Simulation summary

AlB2-type HfB2 (P6/mmm), -2.4% uniaxial strain along [0001] by DFT-PBE → density of states within about 0.2 eV of the Fermi level 0.107 states/eV per atom, energy relative to the unstrained cell 7.794 meV/atom, uniaxial stress, positive in tension -10.20 GPa
cubic ordered KI₀.₇₅Cl₀.₂₅ (No. 221) by DFT-PBE → bulk modulus 11 GPa